DFT results

According to HSE06, an Ir interstitial (Ir_i) in monoclinic HfO2 (overall spin moment 0 μB when the defect charge is +1, 1 μB when it is 0) (remark: one charge is never the lowest (negative U)) has a mass-weighted displacement ΔQ between charge states +1 and 0 of 6.41 amu^½ Å and a max. atomic displacement, +1/0 of 0.43 Å.